r²SCAN predicts that NbC (space group P6_3/mmc) has a centroid of the occupied niobium d states of -4.42 eV.